When a neutral Au vacancy (next to 2 Sb and 4 Sn) in Au3SnSb2 (I4/mmm) (30-atom cell) is calculated with HSE06, the density of states within about 0.4 eV of the Fermi level is 0.425 states/eV per atom.
We ran PBEsol on a neutral vacant Mn site (next to 4 Ge and 8 Mn) in ordered Mn$_{3}$Ge$_{0.5}$Si$_{0.5}$ (P4/mmm, No. 123) (32-site supercell) and found that its density of states within about 0.4 eV of the Fermi level is 1.180 states/eV per atom, its spin polarisation near the Fermi level is 40.28 %, its net spin moment of the cell is 37.58 μB and its largest spin moment on one atom is 1.850 μB.
When Ag1 Mn1 Zn1 (P4/nmm, No. 129) is calculated with HISS, the density of states within about 0.4 eV of the Fermi level is 0.335 states/eV per atom.
We ran r2SCAN on B substituting for C (next to 6 Hf) in Hf2ZrC2N (P3m1) (5.56% B) and found that its density of states within about 0.4 eV of the Fermi level is 0.153 states/eV per atom.
When As1 Rh5 Ti1 (P4/mmm, No. 123) is calculated with HSE06, the density of states within about 0.4 eV of the Fermi level is 0.502 states/eV per atom.
We ran r2SCAN+rVV10 on a neutral vacant Co site in Co3 Ge6 Ni3 Zr1 (P31m, No. 157) (39-site supercell) and found that its density of states within about 0.4 eV of the Fermi level is 0.612 states/eV per atom.
When ordered Hf$_{0.25}$Zr$_{0.5}$Ti$_{0.25}$Si$_{2}$ (Amm2, No. 38) is calculated with PBEsol, the density of states within about 0.4 eV of the Fermi level is 0.272 states/eV per atom.
When Hf at the Zr position in Ag1 N1 Ti2 Zr1 (P4/mmm, No. 123) (12.5% Hf-doped) is calculated with r2SCAN+SOC, the density of states within about 0.4 eV of the Fermi level is 0.735 states/eV per atom.
We ran LDA on S at the Se position (5-fold site) in Ca1 Se8 Y6 (Fm$\bar{3}$m, No. 225) (12.5% S-doped) and found that its density of states within about 0.4 eV of the Fermi level is 0.278 states/eV per atom.
We ran r2SCAN on a neutral vacant In site (site 1 of 5) in Ga1 In12 Sn3 (P4/mmm, No. 123) (32-site supercell) and found that its density of states within about 0.4 eV of the Fermi level is 0.484 states/eV per atom.
When B at the C position (site 1 of 2) in C3 Ti5 V2 (R$\bar{3}$m, No. 166) (substituted fraction x = 1/12) is calculated with HSE06 (remark: doubtful: the cells may differ in a second way, such as a distortion that only some of them made, so their differences needn't come from the stated change), the density of states within about 0.4 eV of the Fermi level is 0.514 states/eV per atom.
We ran PBEsol on Ir2 Ni1 (Pnma, No. 62) and found that its density of states within about 0.4 eV of the Fermi level is 1.346 states/eV per atom.
When a neutral vacant Zr site (site 2 of 5) in Hf1 Zn3 Zr12 (P4/mmm, No. 123) (32-site supercell) is calculated with r2SCAN, the density of states within about 0.4 eV of the Fermi level is 0.986 states/eV per atom.
We ran r2SCAN on C1 Cr5 Ge3 (P6$_{3}$/mcm, No. 193) and found that its density of states within about 0.4 eV of the Fermi level is 0.589 states/eV per atom, its spin polarisation near the Fermi level is 20.88 % and its largest spin moment on one atom is 2.307 μB.
When a neutral vacant Ag site (site 4 of 5) in Ag12 Ga1 Zn3 (P4/mmm, No. 123) (32-site supercell) is calculated with PBEsol, the density of states within about 0.4 eV of the Fermi level is 0.276 states/eV per atom.
We ran MS-B86bl on mitrofanovite Pt$_{3}$Te$_{4}$ and found that its density of states within about 0.4 eV of the Fermi level is 0.330 states/eV per atom.
When Li2BaCd2Ge2 (C2/m) is calculated with PBEsol, the density of states within about 0.4 eV of the Fermi level is 0.268 states/eV per atom.
We ran r2SCAN+SOC on Au3 Sn3 Sr1 (Pmmn, No. 59) and found that its density of states within about 0.4 eV of the Fermi level is 0.328 states/eV per atom.
When a neutral N vacancy (site 1 of 2) in ScHf5N6 (C2/m) (36-atom cell) is calculated with r2SCAN, the density of states within about 0.4 eV of the Fermi level is 0.293 states/eV per atom.
We ran PBEsol on MgCu4Sn-type MgLaNi$_{4}$ and found that its density of states within about 0.4 eV of the Fermi level is 0.862 states/eV per atom.
We ran HSEsol on Ni at the Ag position in B11 TiAg (P4/nmm, No. 129) (12.5% Ni-doped) and found that its density of states within about 0.4 eV of the Fermi level is 0.345 states/eV per atom.
When As1 Cu3 Se4 (P$\bar{4}$3m, No. 215) is calculated with r2SCAN+SOC, the density of states within about 0.4 eV of the Fermi level is 0.417 states/eV per atom.
When neutral interstitial Al in Al12 V1 (Im$\bar{3}$, No. 204) (52-site supercell) is calculated with r2SCAN, the density of states within about 0.4 eV of the Fermi level is 0.440 states/eV per atom.
We ran r2SCAN+SOC on a neutral Ti vacancy (next to 6 N) in Ti4NbCN4 (R-3m) (40-atom cell) and found that its density of states within about 0.4 eV of the Fermi level is 0.326 states/eV per atom.
We ran HSE06 on Ca at the Pt position in Pt2 W1 (Immm, No. 71) (5.56% Ca-doped) and found that its density of states within about 0.4 eV of the Fermi level is 0.451 states/eV per atom.
When Se substituting for Te in Hf3Te (P1) (1 in 8) is calculated with r2SCAN+SOC, the density of states within about 0.4 eV of the Fermi level is 0.607 states/eV per atom.
We ran r2SCAN on Bi1 In2 Sb1 (P4mm, No. 99) (remark: doubtful: it relaxed to a cell whose proportions differ from the given one's by over 8%) and found that its density of states within about 0.4 eV of the Fermi level is 0.318 states/eV per atom and its energy of mixing from InBi and InSb in the P4/nmm structure is 0.605 meV/atom.
We ran r2SCAN on Bi substituting for Sn (site 1 of 5) in Sn5Ge11 (Cm) (1 in 15) (remark: doubtful) and found that its density of states within about 0.4 eV of the Fermi level is 0.139 states/eV per atom.
We ran r2SCAN on C1 Ge5 Sn6 (P1, No. 1) and found that its density of states within about 0.4 eV of the Fermi level is 0.159 states/eV per atom.
We ran WC on In1 Pt2 Sr1 Zn1 (I$\bar{4}$m2, No. 119) and found that its density of states within about 0.4 eV of the Fermi level is 0.427 states/eV per atom.
We ran HSE12 on neutral antisite Pd on the Bi sublattice in Bi2 Pd1 (Pa$\bar{3}$, No. 205) (24-site supercell) and found that its density of states within about 0.4 eV of the Fermi level is 0.386 states/eV per atom.
When a neutral vacant Al site (next to 6 Al and 6 Ti) in Al2 N2 Ta1 Ti3 (P3m1, No. 156) (32-site supercell) is calculated with SCAN+rVV10, the density of states within about 0.4 eV of the Fermi level is 0.505 states/eV per atom.